Computed values

Within PBEsol, Al2GeTe (I-42d) is found to have a ΔEf of -0.15 eV/atom. RuRhGaGe (F-43m) was studied in PBEsol, where its ΔEf equals -0.46 eV/atom. Within LAK, ZrRuPdSi2 (I-4m2) is found to have a ΔEf of -0.73 eV/atom. Within MACE-MPA-0 (machine-learned potential), ZrScRu2Co4C2 (I4/mmm) is found to have a ΔEf of -0.28 eV/atom. RbCsHgTe (F-43m) was studied in AM05, where its ΔEf equals -0.78 eV/atom. TiMo3C2N2 (P-3m1) was studied in LDA (remark: doubtful: it includes the strain energy of another functional's geometry), where its ΔEf equals -0.79 eV/atom. Be2GeTiP4 (I-4) was studied in r²SCAN, where its ΔEf equals -0.37 eV/atom. Within PBEsol, Ba2AgMg (Amm2) is found to have a ΔEf of -0.12 eV/atom.